Calculated properties

compound & symmetry & functional & mean atomic volume [Å^3/atom] \\
\hline
H2 O13 Ti6 & C2/m & r2SCAN & 12.1 \\